Relaxed structures from a DFT study of Al on Si's site next to a vacancy of C in SiC (P63mc)

They can include metastable forms and reference structures, such as a clean host or a free molecule. Learned potentials proposed many of the starting structures, and made any amorphous part.

A periodic cell (AlC199Si199, charge +1), relaxed in HSE06:
399
Lattice="15.3638 0 0 -7.6819 13.3055 0 0 0 20.1123" pbc="T T T"
Si 3.073 0 -0.002
Si 6.145 0 -0.002
Si 9.218 0 -0.002
Si -1.537 2.661 0.008
Si -1.537 7.984 -0.002
Si -3.073 10.645 -0.002
Si 0 10.645 -0.002
C 3.073 0 1.886
C 6.145 0 1.886
C 9.218 0 1.886
C -1.537 2.661 1.906
C 1.541 2.663 1.881
C 4.611 2.662 1.884
C 7.68 2.662 1.884
C 10.749 2.663 1.881
C -3.077 5.326 1.881
C 0.003 5.326 1.881
C 3.074 5.323 1.884
C 6.145 5.323 1.884
C 9.217 5.323 1.884
C -4.611 7.984 1.884
C -1.537 7.984 1.886
C 1.538 7.984 1.884
C 4.609 7.983 1.884
C 7.681 7.983 1.884
C -6.146 10.643 1.884
C -3.073 10.645 1.886
C 0 10.645 1.886
C 3.072 10.643 1.884
C 6.145 10.643 1.884
C -7.681 13.301 1.881
C 4.608 13.301 1.881
Si 0.015 1.765 2.512
Si 3.077 1.775 2.512
Si 6.145 1.775 2.511
Si 9.214 1.775 2.512
Si 12.275 1.765 2.512
Si 1.538 4.436 2.508
Si 4.61 4.436 2.511
Si 7.681 4.436 2.511
Si 10.753 4.436 2.508
Si -1.537 4.453 2.512
Si -3.075 7.1 2.512
Si 0.002 7.1 2.512
Si 3.073 7.097 2.511
Si 6.145 7.096 2.511
Si 9.217 7.097 2.511
Si -4.61 9.757 2.511
Si -1.537 9.758 2.512
Si 1.536 9.757 2.511
Si 4.609 9.757 2.511
Si 7.682 9.757 2.511
Si -6.144 12.415 2.512
Si -3.072 12.418 2.512
Si -0.001 12.418 2.512
Si 3.071 12.415 2.512
Si 6.145 12.417 2.508
C 0.08 1.728 4.393
C 12.211 1.728 4.393
C 3.09 1.775 4.407
C 6.145 1.774 4.406
C 9.201 1.775 4.407
C 1.536 4.435 4.404
C 4.61 4.436 4.405
C 7.681 4.436 4.405
C 10.754 4.435 4.404
C -1.537 4.528 4.393
C -3.082 7.111 4.407
C 0.009 7.111 4.407
C 3.074 7.097 4.406
C 6.145 7.096 4.405
C 9.217 7.097 4.406
C -4.609 9.758 4.406
C -1.537 9.759 4.406
C 1.536 9.758 4.406
C 4.609 9.756 4.406
C 7.682 9.756 4.406
C -6.138 12.403 4.407
C -3.071 12.418 4.406
C -0.002 12.418 4.406
C 3.065 12.403 4.407
C 6.145 12.419 4.404
Al -1.537 2.661 4.87
Si 3.075 -0.001 5.022
Si 6.145 0 5.024
Si 9.216 -0.001 5.022
Si 1.55 2.655 5.005
Si 4.615 2.662 5.022
Si 7.675 2.662 5.022
Si 10.741 2.655 5.005
Si -3.074 5.337 5.005
Si 0.001 5.337 5.005
Si 3.074 5.323 5.02
Si 6.145 5.324 5.024
Si 9.217 5.323 5.02
Si -4.613 7.989 5.022
Si -1.537 7.986 5.022
Si 1.54 7.989 5.022
Si 4.61 7.983 5.024
Si 7.681 7.983 5.024
Si -6.143 10.639 5.022
Si -3.073 10.645 5.024
Si 0 10.645 5.024
Si 3.07 10.639 5.022
Si 6.145 10.643 5.02
Si -7.67 13.297 5.005
Si 4.597 13.297 5.005
C 0.001 0.016 6.905
C 3.072 0.001 6.912
C 6.145 0 6.913
C 9.219 0.001 6.912
C 12.29 0.016 6.905
C 1.523 2.652 6.905
C 4.607 2.66 6.912
C 7.684 2.66 6.912
C 10.768 2.652 6.905
C -3.058 5.315 6.905
C -0.015 5.315 6.905
C 3.071 5.321 6.912
C 6.145 5.322 6.913
C 9.22 5.321 6.912
C -4.607 7.982 6.912
C -1.537 7.983 6.912
C 1.534 7.982 6.912
C 4.609 7.983 6.913
C 7.682 7.983 6.913
C -6.145 10.647 6.912
C -3.073 10.645 6.913
C 0 10.645 6.913
C 3.072 10.647 6.912
C 6.145 10.646 6.912
Si 1.546 0.882 7.547
Si 4.611 0.885 7.543
Si 7.68 0.885 7.543
Si 10.745 0.882 7.547
Si 3.08 3.556 7.547
Si 6.145 3.552 7.545
Si 9.21 3.556 7.547
Si -1.537 6.22 7.547
Si 1.547 6.212 7.547
Si 4.611 6.211 7.542
Si 7.68 6.211 7.542
Si 10.744 6.212 7.547
Si -3.072 8.873 7.543
Si -0.001 8.873 7.543
Si 3.076 8.869 7.545
Si 6.145 8.868 7.542
Si 9.215 8.869 7.545
Si -4.607 11.531 7.543
Si -1.537 11.532 7.542
Si 1.534 11.531 7.543
Si 4.612 11.521 7.547
Si 7.679 11.521 7.547
Si 13.827 0.804 7.58
Si 0.072 3.59 7.58
Si 12.219 3.59 7.58
C 1.538 0.886 9.434
C 4.609 0.887 9.434
C 7.681 0.887 9.434
C 10.753 0.886 9.434
C 13.827 0.892 9.434
C -0.005 3.546 9.434
C 3.071 3.548 9.434
C 6.145 3.549 9.435
C 9.22 3.548 9.434
C 12.295 3.546 9.434
C -1.537 6.212 9.434
C 1.535 6.208 9.434
C 4.608 6.209 9.434
C 7.682 6.209 9.434
C 10.755 6.208 9.434
C -3.073 8.871 9.434
C 0 8.871 9.434
C 3.073 8.87 9.435
C 6.145 8.871 9.434
C 9.218 8.87 9.435
C -4.609 11.531 9.434
C -1.537 11.532 9.434
C 1.536 11.531 9.434
C 4.61 11.533 9.434
C 7.681 11.533 9.434
Si 6.145 -0.001 10.058
Si -1.537 2.661 10.069
Si 1.548 2.653 10.064
Si 4.612 2.66 10.058
Si 7.679 2.66 10.058
Si 10.743 2.653 10.064
Si -3.071 5.337 10.064
Si -0.002 5.337 10.064
Si 3.075 5.324 10.061
Si 6.145 5.323 10.058
Si 9.216 5.324 10.061
Si -4.609 7.987 10.058
Si -1.537 7.991 10.059
Si 1.536 7.987 10.058
Si 4.61 7.983 10.058
Si 7.681 7.983 10.058
Si -6.143 10.643 10.058
Si -3.072 10.645 10.058
Si -0.001 10.645 10.058
Si 3.07 10.643 10.058
Si 6.145 10.642 10.061
Si -7.669 13.3 10.064
Si -4.603 13.302 10.059
Si 1.53 13.302 10.059
Si 4.596 13.3 10.064
C -0.001 0.001 11.941
C 3.073 0 11.942
C 6.145 0 11.942
C 9.218 0 11.942
C 12.292 0.001 11.941
C -1.537 2.661 11.941
C 1.535 2.662 11.941
C 4.609 2.662 11.941
C 7.682 2.662 11.941
C 10.756 2.662 11.941
C -3.072 5.321 11.941
C -0.001 5.321 11.941
C 3.073 5.322 11.942
C 6.145 5.323 11.942
C 9.218 5.322 11.942
C -4.609 7.983 11.941
C -1.537 7.983 11.942
C 1.536 7.983 11.941
C 4.609 7.983 11.942
C 7.682 7.983 11.942
C -6.146 10.645 11.941
C -3.073 10.645 11.942
C 0 10.645 11.942
C 3.073 10.645 11.941
C 6.145 10.645 11.942
Si 0.002 1.773 12.576
Si 3.075 1.773 12.574
Si 6.145 1.774 12.573
Si 9.216 1.773 12.574
Si 12.289 1.773 12.576
Si -1.537 4.437 12.576
Si 1.538 4.437 12.574
Si 4.61 4.436 12.573
Si 7.681 4.436 12.573
Si 10.753 4.437 12.574
Si -3.073 7.099 12.574
Si 0 7.099 12.574
Si 3.073 7.097 12.573
Si 6.145 7.096 12.573
Si 9.218 7.097 12.573
Si -4.609 9.758 12.573
Si -1.537 9.759 12.573
Si 1.536 9.758 12.573
Si 4.609 9.757 12.573
Si 7.682 9.757 12.573
Si -6.144 12.417 12.574
Si -3.072 12.418 12.573
Si -0.001 12.418 12.573
Si 3.071 12.417 12.574
Si 6.145 12.416 12.574
C -0.001 1.775 14.463
C 3.072 1.775 14.462
C 6.145 1.774 14.462
C 9.219 1.775 14.462
C 12.291 1.775 14.463
C -1.537 4.435 14.463
C 1.536 4.435 14.462
C 4.609 4.435 14.462
C 7.682 4.435 14.462
C 10.755 4.435 14.462
C -3.073 7.096 14.462
C 0 7.096 14.462
C 3.073 7.097 14.462
C 6.145 7.096 14.462
C 9.218 7.097 14.462
C -4.609 9.758 14.462
C -1.537 9.757 14.463
C 1.536 9.758 14.462
C 4.609 9.758 14.462
C 7.682 9.758 14.462
C -6.146 12.419 14.462
C -3.073 12.419 14.463
C 0 12.419 14.463
C 3.073 12.419 14.462
C 6.145 12.419 14.462
Si 0 0 15.086
Si 3.073 0 15.085
Si 6.145 0 15.085
Si 9.218 0 15.085
Si 12.291 0 15.086
Si -1.537 2.661 15.087
Si 1.537 2.662 15.086
Si 4.609 2.662 15.085
Si 7.681 2.662 15.085
Si 10.754 2.662 15.086
Si -3.073 5.323 15.086
Si 0 5.323 15.086
Si 3.073 5.323 15.085
Si 6.145 5.323 15.085
Si 9.217 5.323 15.085
Si -4.61 7.984 15.085
Si -1.537 7.984 15.085
Si 1.537 7.984 15.085
Si 4.609 7.983 15.085
Si 7.682 7.983 15.085
Si -6.146 10.644 15.085
Si -3.073 10.645 15.085
Si 0 10.645 15.085
Si 3.073 10.644 15.085
Si 6.145 10.644 15.085
C -0.001 0.001 16.97
C 3.073 0 16.969
C 6.145 0 16.97
C 9.218 0 16.969
C 12.291 0.001 16.97
C -1.537 2.661 16.971
C 1.536 2.661 16.97
C 4.609 2.661 16.969
C 7.682 2.661 16.969
C 10.755 2.661 16.97
C -3.073 5.322 16.97
C 0 5.322 16.97
C 3.073 5.322 16.969
C 6.145 5.322 16.969
C 9.218 5.322 16.969
C -4.609 7.984 16.969
C -1.537 7.984 16.969
C 1.536 7.984 16.969
C 4.609 7.984 16.969
C 7.682 7.984 16.969
C -6.145 10.645 16.969
C -3.073 10.645 16.97
C 0 10.645 16.97
C 3.072 10.645 16.969
C 6.145 10.645 16.969
Si 1.537 0.887 17.599
Si 4.609 0.887 17.599
Si 7.682 0.887 17.599
Si 10.754 0.887 17.599
Si 13.827 0.888 17.601
Si -0.001 3.548 17.601
Si 3.073 3.549 17.598
Si 6.145 3.548 17.598
Si 9.218 3.549 17.598
Si 12.291 3.548 17.601
Si -1.537 6.21 17.599
Si 1.537 6.21 17.598
Si 4.609 6.21 17.598
Si 7.682 6.21 17.598
Si 10.754 6.21 17.598
Si -3.073 8.871 17.599
Si 0 8.871 17.599
Si 3.073 8.871 17.598
Si 6.145 8.87 17.598
Si 9.218 8.87 17.598
Si -4.609 11.532 17.599
Si -1.537 11.532 17.599
Si 1.536 11.532 17.599
Si 4.609 11.531 17.598
Si 7.682 11.531 17.598
C 1.537 0.887 19.49
C 4.609 0.887 19.49
C 7.682 0.887 19.49
C 10.754 0.887 19.49
C 13.827 0.888 19.494
C -0.001 3.548 19.494
C 3.074 3.549 19.488
C 6.145 3.549 19.489
C 9.217 3.549 19.488
C 12.292 3.548 19.494
C -1.537 6.21 19.49
C 1.537 6.21 19.488
C 4.609 6.21 19.489
C 7.681 6.21 19.489
C 10.754 6.21 19.488
C -3.073 8.871 19.49
C 0 8.871 19.49
C 3.073 8.87 19.489
C 6.145 8.87 19.489
C 9.218 8.87 19.489
C -4.609 11.532 19.49
C -1.537 11.532 19.491
C 1.536 11.532 19.49
C 4.609 11.53 19.488
C 7.682 11.53 19.488
Si 1.538 2.662 20.108
Si 4.61 2.662 20.109
Si 7.681 2.662 20.109
Si 10.752 2.662 20.108
Si -3.074 5.324 20.108
Si 0.001 5.324 20.108
Si 3.073 5.323 20.109
Si 6.145 5.323 20.109
Si 9.217 5.323 20.109
Si -4.61 7.984 20.109
Si 1.537 7.984 20.109
Si 4.609 7.983 20.109
Si 7.682 7.983 20.109
Si -6.146 10.644 20.109
Si 3.073 10.644 20.109
Si 6.145 10.644 20.109
Si -7.681 13.304 20.108
Si 4.608 13.304 20.108

A periodic cell (AlC199Si199, net moment 1 μB), relaxed in HSE06:
399
Lattice="15.3638 0 0 -7.6819 13.3055 0 0 0 20.1123" pbc="T T T"
Si 9.219 0.001 -0.001
Si 12.29 0.001 -0.001
Si -1.537 2.662 -0.001
Si 7.682 2.662 -0.001
Si 10.755 2.661 -0.001
Si -3.073 5.322 0
Si -0.001 5.323 -0.002
Si 6.146 5.323 -0.002
Si 9.218 5.322 0
Si -4.609 7.982 0
Si -1.536 7.983 0
Si 1.536 7.984 -0.001
Si 4.609 7.984 -0.001
Si 7.681 7.983 -0.001
Si -6.146 10.645 -0.001
Si -3.073 10.645 -0.001
Si 0.001 10.645 -0.001
Si 3.073 10.645 0
Si 6.144 10.645 -0.001
C -0.001 0.003 1.883
C 3.073 0.004 1.881
C 6.147 0.003 1.883
C 9.219 0.002 1.885
C 12.29 0.002 1.885
C -1.537 2.663 1.884
C 1.534 2.666 1.88
C 4.611 2.666 1.88
C 7.683 2.663 1.884
C 10.755 2.663 1.885
C -3.073 5.323 1.886
C -0.001 5.325 1.884
C 3.073 5.326 1.883
C 6.146 5.325 1.884
C 9.218 5.323 1.886
C -4.609 7.984 1.886
C -1.537 7.985 1.885
C 1.536 7.986 1.886
C 4.609 7.986 1.886
C 7.682 7.985 1.885
C -6.146 10.646 1.884
C -3.073 10.646 1.884
C 0.001 10.646 1.884
C 3.073 10.646 1.886
C 6.144 10.646 1.884
Si 0 1.777 2.511
Si 3.073 1.782 2.504
Si 6.146 1.777 2.511
Si 9.218 1.776 2.514
Si 12.291 1.776 2.514
Si -1.536 4.437 2.514
Si 1.536 4.44 2.511
Si 4.609 4.44 2.511
Si 7.682 4.437 2.514
Si 10.754 4.436 2.514
Si -3.073 7.097 2.514
Si 0 7.099 2.514
Si 3.073 7.099 2.514
Si 6.146 7.099 2.514
Si 9.218 7.097 2.514
Si -4.609 9.759 2.509
Si -1.535 9.759 2.511
Si 1.536 9.76 2.515
Si 4.609 9.76 2.515
Si 7.68 9.759 2.511
Si -6.146 12.422 2.507
Si -3.072 12.422 2.508
Si 0.001 12.42 2.511
Si 3.073 12.42 2.514
Si 6.144 12.42 2.511
C 0 1.778 4.401
C 3.073 1.79 4.388
C 6.145 1.778 4.401
C 9.218 1.776 4.405
C 12.291 1.776 4.405
C -1.537 4.438 4.406
C 1.535 4.444 4.401
C 4.61 4.444 4.401
C 7.682 4.438 4.406
C 10.754 4.437 4.406
C -3.073 7.099 4.406
C -0.002 7.101 4.406
C 3.073 7.102 4.406
C 6.147 7.101 4.406
C 9.218 7.099 4.406
C -4.609 9.759 4.401
C -1.536 9.76 4.402
C 1.535 9.761 4.408
C 4.61 9.761 4.408
C 7.681 9.76 4.402
C -6.146 12.424 4.397
C -3.073 12.424 4.397
C 0.001 12.42 4.402
C 3.073 12.421 4.406
C 6.144 12.42 4.401
Si -0.003 0.003 5.019
Si 3.072 0.017 5.002
Si 6.148 0.003 5.019
Si 9.218 0.002 5.026
Si 12.291 0.002 5.026
Si -1.536 2.663 5.026
Si 1.536 2.67 5.019
Si 4.609 2.67 5.019
Si 7.681 2.663 5.026
Si 10.754 2.662 5.027
Si -3.073 5.324 5.027
Si -0.001 5.327 5.026
Si 3.073 5.327 5.025
Si 6.146 5.327 5.026
Si 9.218 5.324 5.027
Si -4.609 7.985 5.023
Si -1.538 7.988 5.026
Si 1.535 7.987 5.028
Si 4.61 7.987 5.028
Si 7.683 7.988 5.026
Si -0.002 10.649 5.028
Si 3.073 10.648 5.029
Si 6.147 10.649 5.027
Si -6.144 10.65 5.012
Si -3.075 10.65 5.013
C 3.072 0.047 6.877
C 6.148 0 6.9
C 9.218 0.001 6.912
C 12.291 0.001 6.912
C 15.36 0 6.9
C -1.536 2.662 6.913
C 1.533 2.675 6.899
C 4.612 2.675 6.899
C 7.682 2.662 6.913
C 10.754 2.662 6.914
C -3.074 5.324 6.914
C -0.003 5.33 6.913
C 3.073 5.329 6.911
C 6.148 5.33 6.913
C 9.219 5.324 6.914
C -4.609 7.987 6.912
C -1.542 7.991 6.915
C 1.534 7.989 6.915
C 4.611 7.989 6.915
C 7.687 7.991 6.915
C -6.147 10.648 6.901
C -3.072 10.648 6.902
C -0.007 10.65 6.918
C 3.072 10.648 6.916
C 6.152 10.65 6.918
Si 1.522 0.904 7.53
Si 4.623 0.904 7.53
Si 7.681 0.887 7.542
Si 10.754 0.887 7.542
Si 13.828 0.887 7.542
Si 9.218 3.548 7.542
Si 12.291 3.548 7.542
Si -0.001 3.554 7.54
Si 3.073 3.551 7.536
Si 6.146 3.554 7.54
Si -1.539 6.214 7.541
Si 1.535 6.213 7.541
Si 4.61 6.213 7.541
Si 7.684 6.214 7.541
Si 10.755 6.21 7.542
Si -3.079 8.879 7.536
Si -0.004 8.875 7.542
Si 3.073 8.874 7.542
Si 6.149 8.875 7.542
Si 9.224 8.879 7.536
Si -1.549 11.539 7.54
Si 1.533 11.535 7.542
Si 4.612 11.535 7.542
Si 7.694 11.539 7.54
Si -4.61 11.577 7.454
C 1.472 0.903 9.388
C 4.673 0.902 9.388
C 7.693 0.88 9.435
C 10.755 0.883 9.435
C 13.816 0.88 9.435
C 3.073 3.545 9.428
C 9.218 3.546 9.434
C 12.291 3.546 9.434
C -0.004 3.555 9.432
C 6.149 3.555 9.432
C -1.543 6.217 9.434
C 1.535 6.211 9.433
C 4.61 6.211 9.433
C 7.689 6.217 9.434
C 10.755 6.205 9.435
C -3.095 8.878 9.432
C -0.007 8.872 9.435
C 3.073 8.871 9.435
C 6.152 8.872 9.435
C 9.24 8.878 9.432
C -1.596 11.534 9.437
C 1.523 11.53 9.436
C 4.622 11.53 9.436
C 7.741 11.534 9.437
Si 1.535 2.649 10.044
Si 4.611 2.649 10.044
Al -4.609 13.29 10.033
Si 0.003 0.012 10.052
Si 6.142 0.011 10.052
Si 9.22 0 10.057
Si 12.289 0 10.057
Si -1.535 2.657 10.053
Si 7.68 2.657 10.053
Si 10.755 2.658 10.055
Si -0.001 5.325 10.055
Si 3.073 5.317 10.052
Si 6.147 5.325 10.055
Si 9.218 5.318 10.057
Si 12.291 5.318 10.057
Si -1.538 7.989 10.061
Si 1.535 7.983 10.056
Si 4.61 7.984 10.056
Si 7.683 7.989 10.061
Si 10.755 7.969 10.064
Si -6.108 10.614 10.12
Si -3.109 10.613 10.121
Si -0.022 10.64 10.062
Si 3.073 10.642 10.057
Si 6.168 10.64 10.062
C -1.535 2.657 11.941
C 1.538 2.651 11.936
C 4.607 2.651 11.936
C 7.681 2.657 11.941
C 10.755 2.658 11.942
C 0 5.319 11.941
C 3.073 5.318 11.938
C 6.145 5.319 11.941
C 9.218 5.319 11.943
C 12.291 5.319 11.943
C -1.538 7.981 11.945
C 1.535 7.982 11.941
C 4.61 7.982 11.941
C 7.684 7.982 11.945
C 10.755 7.979 11.948
C -0.005 10.643 11.945
C 3.073 10.643 11.942
C 6.151 10.643 11.945
C -7.679 13.3 11.943
C -1.54 13.3 11.943
C 1.536 13.302 11.944
C 4.609 13.302 11.944
C -3.074 10.635 11.983
C 9.22 10.636 11.982
C -4.609 13.273 12.005
Si 0.003 1.769 12.569
Si 3.073 1.751 12.566
Si 6.143 1.769 12.569
Si 9.217 1.771 12.57
Si 12.292 1.771 12.57
Si -1.535 4.43 12.57
Si 1.538 4.425 12.566
Si 4.607 4.425 12.565
Si 7.68 4.43 12.57
Si 10.755 4.431 12.571
Si -3.072 7.09 12.576
Si 0.001 7.091 12.571
Si 3.073 7.092 12.569
Si 6.144 7.091 12.571
Si 9.218 7.09 12.576
Si -4.609 9.746 12.602
Si -1.53 9.749 12.586
Si 7.675 9.75 12.586
Si 1.536 9.756 12.571
Si 4.609 9.756 12.571
Si -6.141 12.421 12.595
Si -3.077 12.421 12.595
Si -0.003 12.419 12.573
Si 3.073 12.417 12.573
Si 6.149 12.419 12.573
C 0 1.77 14.463
C 3.073 1.772 14.465
C 6.145 1.77 14.463
C 9.218 1.772 14.462
C 12.291 1.772 14.462
C -1.536 4.432 14.462
C 1.536 4.431 14.459
C 4.609 4.431 14.459
C 7.682 4.432 14.462
C 10.755 4.432 14.463
C -3.073 7.093 14.466
C 0 7.093 14.463
C 3.073 7.094 14.461
C 6.145 7.093 14.463
C 9.218 7.093 14.466
C -4.609 9.751 14.483
C -1.533 9.751 14.473
C 1.537 9.755 14.462
C 4.609 9.755 14.462
C 7.678 9.751 14.473
C -6.153 12.41 14.483
C -3.065 12.41 14.483
C 0.001 12.416 14.465
C 3.073 12.416 14.464
C 6.144 12.416 14.465
Si -1.535 2.658 15.083
Si 1.538 2.657 15.083
Si 4.607 2.657 15.083
Si 7.681 2.658 15.083
Si 10.755 2.658 15.084
Si 0.001 5.318 15.082
Si 3.073 5.318 15.08
Si 6.144 5.318 15.082
Si 9.218 5.318 15.085
Si 12.292 5.318 15.085
Si -1.535 7.978 15.089
Si 1.537 7.981 15.083
Si 4.608 7.981 15.083
Si 7.68 7.978 15.089
Si 10.755 7.977 15.093
Si -3.069 10.64 15.097
Si 0.002 10.643 15.088
Si 3.073 10.643 15.084
Si 6.143 10.643 15.088
Si 9.214 10.64 15.097
Si -4.609 13.302 15.086
Si -1.534 13.303 15.091
Si 1.537 13.304 15.084
Si 4.609 13.304 15.084
Si 7.679 13.303 15.091
C 6.148 0 16.975
C 9.219 -0.001 16.971
C 12.291 -0.001 16.971
C 15.361 0 16.975
C -1.537 2.66 16.97
C 1.536 2.66 16.97
C 4.61 2.66 16.97
C 7.682 2.66 16.97
C 10.755 2.66 16.97
C -3.073 5.32 16.971
C 0 5.32 16.968
C 3.073 5.321 16.967
C 6.145 5.321 16.968
C 9.218 5.32 16.971
C -1.536 7.98 16.973
C 1.536 7.982 16.969
C 4.609 7.982 16.969
C 7.681 7.98 16.973
C 10.755 7.979 16.976
C -3.072 10.641 16.979
C 0.001 10.643 16.973
C 3.073 10.643 16.97
C 6.144 10.643 16.973
C 9.217 10.641 16.979
C -4.609 13.304 16.974
Si 1.536 0.886 17.599
Si 4.609 0.886 17.599
Si 7.683 0.887 17.6
Si 10.755 0.886 17.599
Si 13.826 0.887 17.6
Si 0 3.547 17.597
Si 3.073 3.547 17.597
Si 6.146 3.547 17.597
Si 9.218 3.546 17.599
Si 12.291 3.546 17.599
Si -1.536 6.206 17.599
Si 1.536 6.208 17.597
Si 4.609 6.208 17.597
Si 7.681 6.206 17.599
Si 10.755 6.205 17.601
Si -3.072 8.867 17.603
Si 0.001 8.869 17.6
Si 3.073 8.869 17.598
Si 6.145 8.869 17.6
Si 9.218 8.867 17.603
Si -4.609 11.53 17.602
Si -1.535 11.531 17.602
Si 1.537 11.531 17.6
Si 4.608 11.531 17.6
Si 7.681 11.531 17.602
C 1.536 0.888 19.49
C 4.61 0.888 19.49
C 7.683 0.888 19.491
C 10.755 0.888 19.49
C 13.826 0.888 19.491
C -0.001 3.549 19.489
C 3.073 3.549 19.488
C 6.147 3.549 19.489
C 9.219 3.548 19.49
C 12.29 3.548 19.49
C -1.537 6.209 19.491
C 1.536 6.21 19.489
C 4.609 6.21 19.489
C 7.682 6.209 19.491
C 10.755 6.208 19.492
C -3.073 8.869 19.493
C 0 8.87 19.491
C 3.073 8.871 19.491
C 6.145 8.87 19.491
C 9.218 8.869 19.493
C -4.609 11.532 19.492
C -1.536 11.532 19.492
C 1.537 11.532 19.491
C 4.608 11.532 19.491
C 7.681 11.532 19.492
Si -0.001 0.001 20.11
Si 3.073 0.002 20.109
Si 6.146 0.001 20.11
Si 1.535 2.663 20.108
Si 4.61 2.663 20.108
Si 3.073 5.323 20.109
